Simulation summary

| formula | case | theory | remark | +2/0 transition energy with respect to the valence-band top of monoclinic HfO₂ [eV] | 0/-2 transition energy with respect to the valence-band top of monoclinic HfO₂ [eV] |
|---|---|---|---|---|---|
| O vacancy near the interface of monoclinic HfO₂(001) on amorphous SiO₂ | 1.5 Å into the monoclinic HfO2 from interface 1 | HISS | one site in one model; the defect moves or rebonds away from this site; its rebonding leaves an atom further out short of a bond; the same calculation in HSE06 missed its lab check | 4.69 | 6.17 |